Calculations on a nanosheet of cadmium(II) chloride (CdCl2) in R-3m (number of layers: 1) with LDA yield a cleavage energy of 0.17 J/m2. Calculations on a nanosheet of SnCuO2 in P4mm (3-layer-thick film) with LDA yield a cleavage energy of 0.50 J/m2. Calculations on a nanosheet of WSSe in R3m (number of layers: 1) with MACE-MPA-0+D3(BJ) (machine-learned potential) yield a cleavage energy of 0.53 J/m2. Calculations on a nanosheet of Ga2SeS in P-3m1 (2-layer-thick film) with PBE+D3(BJ) yield a cleavage energy of 0.29 J/m2.